First-principles data

TiNb2Pd in F-43m was studied in r2SCAN, where its Ti 3d electron count per atom (filled states) equals 2.7, its barycentre of the filled part of the Ti 3d band referenced to the Fermi energy equals -1.63 eV, its Nb 4d electron count per atom (filled states) equals 4.4, its barycentre of the filled part of the Nb 4d band referenced to the Fermi energy equals -1.86 eV, its Pd 4d electron count per atom (filled states) equals 9.1 and its barycentre of the filled part of the Pd 4d band referenced to the Fermi energy equals -4.15 eV.
RbInI3 in P-1 was studied in r²SCAN+rVV10, where its Rb 4p electron count per atom (filled states) equals 6.0, its barycentre of the filled part of the Rb 4p band referenced to the valence band edge Ev equals -10.23 eV, its In 5s electron count per atom (filled states) equals 1.1, its barycentre of the filled part of the In 5s band referenced to the valence band edge Ev equals -5.08 eV, its In 5p electron count per atom (filled states) equals 1.7 and its I 5p electron count per atom (filled states) equals 5.4.
V2RuN in R3m was studied in r2SCAN, where its V 3d electron count per atom (filled states) equals 3.7, its barycentre of the filled part of the V 3d band referenced to the Fermi energy equals -2.70 eV, its Ru 4d electron count per atom (filled states) equals 7.2, its barycentre of the filled part of the Ru 4d band referenced to the Fermi energy equals -2.72 eV, its N 2p electron count per atom (filled states) equals 4.1 and its barycentre of the filled part of the N 2p band referenced to the Fermi energy equals -6.64 eV.
Within r²SCAN+U, CaCrP2O7 in P-1 is found to have a Cr 3d electron count per atom (filled states) of 4.4, a barycentre of the filled part of the Cr 3d band referenced to the valence band edge Ev of -1.24 eV, a P 3p electron count per atom (filled states) of 1.1, a barycentre of the filled part of the P 3p band referenced to the valence band edge Ev of -7.13 eV, an O 2p electron count per atom (filled states) of 5.1 and a barycentre of the filled part of the O 2p band referenced to the valence band edge Ev of -4.85 eV.
Within r2SCAN, Ba4InIr3O12 in C2/m is found to have a Ba 5p electron count per atom (filled states) of 5.9, a barycentre of the filled part of the Ba 5p band referenced to the Fermi energy of -12.06 eV, an In 5s electron count per atom (filled states) of 0.5, a barycentre of the filled part of the In 5s band referenced to the Fermi energy of -7.27 eV, an In 5p electron count per atom (filled states) of 0.7 and a barycentre of the filled part of the In 5p band referenced to the Fermi energy of -5.13 eV.
Within r2SCAN, LuZn3 in Pnma is found to have a Lu 5d electron count per atom (filled states) of 3.0, a barycentre of the filled part of the Lu 5d band referenced to the Fermi energy of -2.28 eV, a Lu 4f electron count per atom (filled states) of 14, a barycentre of the filled part of the Lu 4f band referenced to the Fermi energy of -5.02 eV, a Zn 3d electron count per atom (filled states) of 9.9 and a barycentre of the filled part of the Zn 3d band referenced to the Fermi energy of -7.41 eV.
Within r2SCAN, Sc6Ni5Ga in Cmmm is found to have a Sc 3d electron count per atom (filled states) of 1.9, a barycentre of the filled part of the Sc 3d band referenced to the Fermi energy of -2.11 eV, a Ni 3d electron count per atom (filled states) of 8.9, a barycentre of the filled part of the Ni 3d band referenced to the Fermi energy of -2.04 eV, a Ga 4s electron count per atom (filled states) of 1.3 and a barycentre of the filled part of the Ga 4s band referenced to the Fermi energy of -6.83 eV.
Within r²SCAN+rVV10, C20H10N4O4 in Cmce is found to have a C 2p electron count per atom (filled states) of 2.5, a barycentre of the filled part of the C 2p band referenced to the valence band edge Ev of -5.38 eV, a H 1s electron count per atom (filled states) of 0.7, a barycentre of the filled part of the H 1s band referenced to the valence band edge Ev of -5.88 eV, an O 2p electron count per atom (filled states) of 4.6 and a barycentre of the filled part of the O 2p band referenced to the valence band edge Ev of -4.04 eV.